DFT results

r²SCAN gives platinum tin oxide (PtSnO$_4$) (space group I4$_1$md) a bulk modulus B of 228 GPa.
r2SCAN+rVV10 predicts that lithium bismuth tin sulfide (LiBiSnS$_4$) (space group P4/nnc) has a formation enthalpy of -0.62 eV atom⁻¹.
r2SCAN+rVV10 gives rubidium bismuth arsenide (Rb$_3$Bi$_2$As$_5$) (space group P4$_1$) a modulus of rigidity (G) of 4 GPa and a Young's modulus (Y) of 12 GPa.
linear response in PBEsol gives Ra5ThAu2Hg2 (space group P4/mmm) an electron-phonon mass enhancement parameter λ of 0.65.